## Cu3Mo2O9 (space group Pnma)
r2SCAN meta-GGA results
mass loss as O₂ in the first decomposition step: 3.0 %

## Ni₃PdSn₄(103̄) surface (space group P2₁/m, #11), spin polarization neglected
r2SCAN meta-GGA results
work function: 4.3 eV